Computed values

At the SevenNet-l3i5 (machine-learned potential) level, GaNa4Cl5 [C2/m] (+2% biaxial strain in the (001) plane, other dimensions held) shows an energy difference ΔE with respect to the unstrained lattice of 3.177 meV atom⁻¹ and an average in-plane normal stress (+ tensile, − compressive) of 0.992 GPa.
According to PBEsol, TlAgNa2F6 [R3] (-2% biaxial strain in the (11-20) plane) has an energy difference ΔE with respect to the unstrained lattice of 2.121 meV atom⁻¹ and an average in-plane normal stress (+ tensile, − compressive) of -0.970 GPa.
According to r2SCAN, Cu2InGa4 [C2/m] (+3% biaxial strain in the (100) plane) (remark: doubtful) has an energy difference ΔE with respect to the unstrained lattice of 10.57 meV atom⁻¹.
At the r2SCAN level, TlSe-type In0.5Ga0.5Se [I4/mcm] (+0.8% uniaxial strain along [110]) shows an energy difference ΔE with respect to the unstrained lattice of 0.178 meV atom⁻¹ and a uniaxial stress (+ tensile, − compressive) of 0.274 GPa.
At the EAM (force field) level, Ni3Fe4 [I4/mmm] (-1.2% uniaxial strain along [001]) (remark: doubtful: it relaxed to a cell whose proportions differ from the given one's by over 8%) shows an energy difference ΔE with respect to the unstrained lattice of 0.302 meV atom⁻¹ and a uniaxial stress (+ tensile, − compressive) of -0.682 GPa.
At the MACE-MPA-0 (machine-learned potential) level, Pb2BaTe3 [P-3m1] (-0.5% biaxial strain in the (0001) plane) shows an energy difference ΔE with respect to the unstrained lattice of 0.312 meV atom⁻¹ and an average in-plane normal stress (+ tensile, − compressive) of -0.264 GPa.
According to r2SCAN, β-GaCuO2 (-0.8% biaxial strain in the (010) plane) has an energy difference ΔE with respect to the unstrained lattice of 0.580 meV atom⁻¹ and an average in-plane normal stress (+ tensile, − compressive) of -0.927 GPa.
According to PET-OMat-S (machine-learned potential), Sr3Hg2P4 [C2/m] (+1% biaxial strain in the (010) plane) has an energy difference ΔE with respect to the unstrained lattice of 1.384 meV atom⁻¹ and an average in-plane normal stress (+ tensile, − compressive) of 0.841 GPa.
According to r2SCAN, cubic CsPbCl3 [Pm-3m] (-0.5% biaxial strain in the (001) plane) has an energy difference ΔE with respect to the unstrained lattice of 0.525 meV atom⁻¹ and an average in-plane normal stress (+ tensile, − compressive) of -0.333 GPa.
According to EAM (force field), TiMo3 [R-3m] (-3% biaxial strain in the (11-20) plane) has an energy difference ΔE with respect to the unstrained lattice of 37.55 meV atom⁻¹ and an average in-plane normal stress (+ tensile, − compressive) of -13.27 GPa.
According to PBEsol, Ga2Cd2O5 [R3m] (+3.6% shear strain between [0001] and [11-20]) has an energy difference ΔE with respect to the unstrained lattice of 1.112 meV atom⁻¹ and a shear stress component of 0.786 GPa.
According to PBEsol, Cs3RbOI2 [Immm] (+1% biaxial strain in the (001) plane) has an energy difference ΔE with respect to the unstrained lattice of 0.651 meV atom⁻¹ and an average in-plane normal stress (+ tensile, − compressive) of 0.247 GPa.
At the MACE-MPA-0+D3(BJ) (machine-learned potential) level, TiGeO4 [I-4] (+1.5% biaxial strain in the (001) plane) shows an energy difference ΔE with respect to the unstrained lattice of 0.640 meV atom⁻¹ and an average in-plane normal stress (+ tensile, − compressive) of 0.351 GPa.
At the r2SCAN level, InAl11O17 [P63/mmc] (+1% biaxial strain in the (10-10) plane) shows an energy difference ΔE with respect to the unstrained lattice of 2.180 meV atom⁻¹ and an average in-plane normal stress (+ tensile, − compressive) of 3.221 GPa.
According to PBEsol+D3(BJ)-ATM, CaOF [C2/m] (+3.6% biaxial strain in the (001) plane, other dimensions held) has an energy difference ΔE with respect to the unstrained lattice of 20.60 meV atom⁻¹ and an average in-plane normal stress (+ tensile, − compressive) of 6.634 GPa.
At the PET-OMat-S (machine-learned potential) level, Cu2AgRu [P2/m] (+1.2% biaxial strain in the (001) plane) shows an energy difference ΔE with respect to the unstrained lattice of 3.897 meV atom⁻¹ and an average in-plane normal stress (+ tensile, − compressive) of 3.615 GPa.
According to GAM, Tl4Cs4Te4SeS [P-1] (-2.25% biaxial strain in the (001) plane) has an energy difference ΔE with respect to the unstrained lattice of 2.935 meV atom⁻¹ and an average in-plane normal stress (+ tensile, − compressive) of -0.419 GPa.
At the PBEsol level, NaSbS2 [C2/m] (+1.5% biaxial strain in the (001) plane) (remark: doubtful) shows an energy difference ΔE with respect to the unstrained lattice of 2.886 meV atom⁻¹.
According to rigid-ion Morse (force field), SrAl2O4 [P21] (-1.5% biaxial strain in the (100) plane) has an energy difference ΔE with respect to the unstrained lattice of 1.950 meV atom⁻¹ and an average in-plane normal stress (+ tensile, − compressive) of -1.631 GPa.
At the r2SCAN level, Au2Mg2Ca3P4 [P-3m1] (+2.4% shear strain between [0001] and [1-100]) shows an energy difference ΔE with respect to the unstrained lattice of 1.411 meV atom⁻¹ and a shear stress component of 0.888 GPa.
At the MACE-MPA-0 (machine-learned potential) level, Ni14PtFe [Amm2] (-2.25% biaxial strain in the (100) plane) shows an energy difference ΔE with respect to the unstrained lattice of 17.43 meV atom⁻¹ and an average in-plane normal stress (+ tensile, − compressive) of -11.61 GPa.
At the SevenNet-l3i5 (machine-learned potential) level, InNiY [P-62m] (+2% biaxial strain in the (10-10) plane) shows an energy difference ΔE with respect to the unstrained lattice of 4.125 meV atom⁻¹ and an average in-plane normal stress (+ tensile, − compressive) of 1.584 GPa.
At the PET-OMat-S+D3(BJ) (machine-learned potential) level, GeSe2 [Fdd2] (+1.2% biaxial strain in the (100) plane) shows an energy difference ΔE with respect to the unstrained lattice of 0.889 meV atom⁻¹ and an average in-plane normal stress (+ tensile, − compressive) of 0.396 GPa.
At the PET-OMat-S (machine-learned potential) level, kesterite-type SnZnCu2S4 (+2.4% biaxial strain in the (110) plane, other dimensions held) shows an energy difference ΔE with respect to the unstrained lattice of 11.03 meV atom⁻¹ and an average in-plane normal stress (+ tensile, − compressive) of 3.419 GPa.